First-principles data

r²SCAN ΔSCF on r²SCAN+rVV10 geometries run on HfO₂(001) (monoclinic, hydroxylated, bridging OH at 7.6 nm⁻²), surface O atom (bonded to 2 Hf; accepting an H bond from O; 0.3 Å below the surface's top heavy atom; one of 4 alike) (remark: its lab check passed, but had no case like this) finished: O 1s XPS binding energy on the vacuum scale with single-line experimental calibration = 534.67 eV, ΔBE(O 1s) vs. the substrate peak = -0.63 eV, initial-state part of BE(O 1s) − BE(substrate O 1s) = -0.76 eV, O 1s core-level shift from the substrate line (final-state part only) = 0.13 eV
HSE06 ΔSCF run on Al₂O₃ on the As-terminated (001) face of GaAs, mean line of the regular O atoms inside the amorphous Al2O3 in a stack (remark: one small model of the interface) finished: O 1s XPS binding energy from the valence-band edge of GaAs, calibrated with one measured peak = 532.16 eV
PBEsol ΔSCF on r²SCAN+rVV10 geometries run on OH-terminated amorphous SiO₂ (4.1 OH nm⁻²), surface O atom (bonded to Si, and to C of the adsorbate; 2.1 Å below the adsorbate-free surface's top heavy atom) beside reacted acetone (inserted into a surface Si-O bond), coverage = 0.69/nm2 (remark: its lab check passed, but had no case like this; one small patch, and a learned potential made the glass; the surface is metastable, as it has a lower form; other products may be lower) finished: O 1s core ionization energy (relative to the vacuum level of the surface with no adsorbate, calibrated using one experimental peak) = 538.13 eV, ΔBE(O 1s) vs. the substrate peak = -0.03 eV
r²SCAN ΔSCF on r²SCAN+rVV10 geometries run on OH-terminated amorphous Al₂O₃ (7.2 OH nm⁻²), O atom (bonded to C and Si, and to Al of the surface) of intact adsorbed SiMe3(OMe), coverage = 0.90/nm2 (remark: its lab check passed, but had no case like this; one small patch, and a learned potential made the glass; the surface is metastable, as it has a lower form) finished: O 1s core ionization energy (relative to the vacuum level of the surface with no adsorbate, calibrated using one experimental peak) = 538.59 eV, ΔBE(O 1s) vs. the substrate peak = 2.56 eV, initial-state part of BE(O 1s) − BE(substrate O 1s) = 2.19 eV, O 1s core-level shift from the substrate line (final-state part only) = 0.37 eV
HSE06 ΔSCF on r²SCAN+rVV10 geometries run on hydroxylated MgO(111), with 13.1 bridging OH per nm², surface O atom (bonded to H and 3 Mg; level with the surface's top heavy atom; one of 12 alike) finished: O 1s XPS binding energy on the vacuum scale with single-line experimental calibration = 534.29 eV, ΔBE(O 1s) vs. the substrate peak = 2.20 eV
RPBE ΔSCF on r²SCAN+rVV10 geometries run on bare CoSi2(111), ending in a Si-Co-Si trilayer, O atom (bonded to C, and to Si of the surface; accepting an H bond from O) of intact adsorbed acetylacetone (enol), coverage 0.91 per nm² (remark: its lab check passed, but had no case like this) finished: O 1s core-level binding energy relative to EF (calibrated against one experimental peak) = 531.22 eV
r²SCAN ΔSCF on r²SCAN+rVV10 geometries run on bare, unpassivated amorphous InGaZnO₄, surface O atom (bonded to Ga, and to W of the adsorbate; 0.2 Å below the adsorbate-free surface's top heavy atom) beside intact adsorbed WF6, coverage = 0.86/nm2 (remark: its lab check passed, but had no case like this; one small patch, and a learned potential made the glass; partly dissociated, with a bond stretched by over 18%; a bond of the surface opens) finished: O 1s core ionization energy (relative to the vacuum level of the surface with no adsorbate, calibrated using one experimental peak) = 537.95 eV, ΔBE(O 1s) vs. the substrate peak = 1.91 eV, initial-state part of BE(O 1s) − BE(substrate O 1s) = 1.54 eV, O 1s core-level shift from the substrate line (final-state part only) = 0.37 eV
r²SCAN ΔSCF on r²SCAN+rVV10 geometries run on OH-covered 4H-SiC (0001) face (one OH per topmost silicon atom), surface O atom (bonded to H, and to O of the adsorbate; accepting an H bond from O, donating an H bond to O; 0.9 Å above the adsorbate-free surface's top heavy atom) beside reacted atomic O (turned into HO2 (with OH from the slab, on Si)), coverage = 1.02/nm2 (remark: an idealized termination; other products may be lower; less sure, as electrons probably drifted into a level that the hole pulls down) finished: O 1s core ionization energy (relative to the vacuum level of the surface with no adsorbate, calibrated using one experimental peak) = 538.01 eV
PBEsol ΔSCF on r²SCAN+rVV10 geometries run on clean (111) facet of bixbyite-structured In₂O₃, surface O atom (bonded to In, and to Mo of the adsorbate; 1.1 Å above the adsorbate-free surface's top heavy atom) beside the adsorbed product of the step MoO2Cl2 → MoO2Cl* + Cl*, coverage = 0.56/nm2 (remark: its lab check passed, but had no case like this; the product may have lower forms) finished: O 1s core ionization energy (relative to the vacuum level of the surface with no adsorbate, calibrated using one experimental peak) = 536.52 eV, ΔBE(O 1s) vs. the substrate peak = 1.42 eV
r²SCAN ΔSCF on r²SCAN+rVV10 geometries run on pristine Ir(111), O atom (in O3Ru; bonded to Ru, and to Ir of the surface; one of 2 alike) of reacted RuO4 (split into O3Ru (on Ir) and O (on Ir)), coverage = 0.98/nm2 (remark: its lab check passed, but had no case like this; other products may be lower) finished: O 1s core-level binding energy relative to EF (calibrated against one experimental peak) = 529.64 eV
PBEsol ΔSCF on r²SCAN+rVV10 geometries run on bare anatase TiO2(101), surface O atom (bonded to 2 Ti, and to Mo of the adsorbate; 0.3 Å above the adsorbate-free surface's top heavy atom) beside reacted MoOCl4 (split into Cl3MoO (on O and Ti) and Cl (on Ti)), coverage 0.86 per nm² (remark: its lab check passed, but had no case like this; other products may be lower) finished: O 1s core ionization energy (relative to the vacuum level of the surface with no adsorbate, calibrated using one experimental peak) = 536.83 eV, ΔBE(O 1s) vs. the substrate peak = 1.16 eV
r²SCAN ΔSCF on r²SCAN+rVV10 geometries run on clean m-ZrO₂(1̄11), surface O atom (bonded to N of the adsorbate; 2.7 Å above the adsorbate-free surface's top heavy atom) beside reacted NF3 (split into NO (with O from the slab, with no bond to the surface) and 3 × F (on Zr)), coverage = 0.75/nm2 (remark: its lab check passed, but had no case like this; other products may be lower; less sure, as electrons probably drifted into a level that the hole pulls down; functionals disagree widely) finished: O 1s core ionization energy (relative to the vacuum level of the surface with no adsorbate, calibrated using one experimental peak) = 541.90 eV, ΔBE(O 1s) vs. the substrate peak = 6.75 eV, O 1s core-level shift from the substrate line (final-state part only) = 0.01 eV
r²SCAN ΔSCF on r²SCAN+rVV10 geometries run on pristine Mo(110), O atom (in CH2O; bonded to C, and to 2 Mo of the surface) of the adsorbed product of the step OMe* → H2C=O* + H* (earlier: OMe is adsorbed alone), coverage = 0.89/nm2 (remark: the product may have lower forms) finished: O 1s core-level binding energy relative to EF (calibrated against one experimental peak) = 531.21 eV
r²SCAN ΔSCF on r²SCAN+rVV10 geometries run on pristine Cu(111), O atom (in Cl2OP; bonded to P, and to Cu of the surface) of reacted POCl3 (split into Cl2OP (on Cu) and Cl (on Cu)), coverage = 1.14/nm2 (remark: its lab check passed, but had no case like this; other products may be lower) finished: O 1s core-level binding energy relative to EF (calibrated against one experimental peak) = 530.40 eV
LAK ΔSCF on r²SCAN geometries run on W(110)/m-HfO₂(010)/W(110) stack with 5.6 extra O atoms per nm², O atom (bonded to 3 Hf at 2.04 to 2.12 Å; 2.8 Å from the defect's centre; 4.5 Å into the monoclinic HfO2(010) from the electrode's outer plane) at Cl on O's site (2.1 Å into the monoclinic HfO2(010) from the electrode's outer plane) in a stack (remark: atoms' shifts narrowly missed their lab check; one small model of the interface; includes a wider rearrangement of the stack; atoms move off their sites; the oxide's binding energies are probably too high) finished: O 1s core-level binding energy referenced to EF and calibrated against one experimental peak = 530.96 eV
PBEsol ΔSCF on r²SCAN+rVV10 geometries run on pristine Pt(111), O atom (in O3Ru; bonded to Ru, and to Pt of the surface; one of 2 alike) of the adsorbed product of the step RuO4 → RuO3* + O*, coverage = 0.94/nm2 (remark: its lab check passed, but had no case like this; the program warned about the relaxation's electronic state; the product may have lower forms) finished: O 1s core-level binding energy relative to EF (calibrated against one experimental peak) = 530.09 eV
RPBE ΔSCF on r²SCAN+rVV10 geometries run on clean TiN(100), O atom (bonded to C, and to Ti of the surface) of intact adsorbed acetone, coverage = 0.86/nm2 (remark: its lab check passed, but had no case like this) finished: O 1s core-level binding energy relative to EF (calibrated against one experimental peak) = 530.44 eV
PBEsol ΔSCF on r²SCAN+rVV10 geometries run on clean p(2×2)-reconstructed Si₀.₅Ge₀.₅(100) surface with asymmetric dimers, O atom (bonded to C, and to Si of the surface) of intact adsorbed hexafluoroacetylacetone (enol), coverage = 0.82/nm2 (remark: its lab check passed, but had no case like this; one random arrangement of the alloy) finished: O 1s core ionization energy (relative to the vacuum level of the surface with no adsorbate, calibrated using one experimental peak) = 537.32 eV
PBEsol ΔSCF on HSE06 geometries run on orthorhombic-phase (100) Hf₀.₅Zr₀.₅O₂ on top of a-SiO₂, mean line of the regular O atoms inside the amorphous SiO2 in a stack (remark: one small model of the interface; the alloy is an ordered stand-in; includes this model's interface dipole) finished: core-level O 1s binding energy (from the valence band maximum of orthorhombic Hf0.5Zr0.5O2, calibrated to one measured line) = 530.24 eV
LAK ΔSCF on r²SCAN geometries run on TiN(001)/m-HfO₂(010)/TiN(001) stack with 3.7 extra O atoms per nm², added O atom (bonded to 2 Ti at 1.94 to 2.03 Å and 1 Hf at 1.99 Å; 1.7 Å into the monoclinic HfO2(010) from the electrode's outer plane) at interstitial O (1.7 Å into the monoclinic HfO2(010) from the electrode's outer plane) in a stack (remark: atoms' shifts narrowly missed their lab check; one small model of the interface; includes a wider rearrangement of the stack; the oxide's binding energies are probably too high) finished: O 1s core-level binding energy referenced to EF and calibrated against one experimental peak = 529.99 eV
RPBE ΔSCF on r²SCAN+rVV10 geometries run on bare W(110), O atom (bonded to 3 W of the surface) of the adsorbed product of the step MoO2Cl2 → MoOCl2* + O*, coverage 0.88 per nm² (remark: its lab check passed, but had no case like this; the product may have lower forms) finished: O 1s core-level binding energy relative to EF (calibrated against one experimental peak) = 530.56 eV
PBEsol ΔSCF on r²SCAN+rVV10 geometries run on pristine Al(111), O atom (bonded to H and C, and to Al of the surface) of intact adsorbed MeOH, coverage = 0.91/nm2 (remark: its lab check passed, but had no case like this) finished: O 1s core-level binding energy relative to EF (calibrated against one experimental peak) = 534.11 eV
HSE06 ΔSCF on r²SCAN+rVV10 geometries run on bare h-La₂O₃(0001), surface O atom (bonded to 4 La; 1.0 Å below the adsorbate-free surface's top heavy atom) beside the adsorbed product of the step Hf(NMe2)4 → Hf(NMe2)3* + NMe2*, coverage = 0.83/nm2 (remark: its lab check passed, but had no case like this; the product may have lower forms; a little less sure, as it converged slowly) finished: O 1s core ionization energy (relative to the vacuum level of the surface with no adsorbate, calibrated using one experimental peak) = 532.95 eV
HSE06 ΔSCF on r²SCAN+rVV10 geometries run on (3NH₂ + NH₃)/AlN(0001) with one adsorbate on each top-layer Al, O atom (in CHO2, which has no bond to the surface; bonded to C; accepting 2 H bonds from N; one of 2 alike) of reacted HCOOH (split into CHO2 (with no bond to the surface) and H (on N)), coverage = 1.00/nm2 (remark: its lab check passed, but had no case like this; the slab has an unscreened polarization field; the slab's own field lowers the top's lines by roughly 0.55 eV against the substrate's; other products may be lower) finished: O 1s core ionization energy (relative to the vacuum level of the surface with no adsorbate, calibrated using one experimental peak) = 534.69 eV